Simulation summary

formula; space group; case; functional; result
O9P2Te2; Cc; T = 300 K; DFT (r2SCAN); "median phonon MFP for thermal transport 43 nm; thermal-conductivity-weighted median phonon group velocity 2.6 km/s; median lifetime of heat-carrying phonons 16 ps"
NaCl-type INa; -; -; r2SCAN+rVV10; "vibrational contribution to the free energy at 50 K 16 meV atom⁻¹; vibrational contribution to the free energy at 100 K 8 meV atom⁻¹; vibrational contribution to the free energy at 200 K -24 meV atom⁻¹; vibrational contribution to the free energy at 298 K -67 meV atom⁻¹; vibrational contribution to the free energy at 600 K -245 meV atom⁻¹; vibrational contribution to the free energy at 1000 K -541 meV atom⁻¹"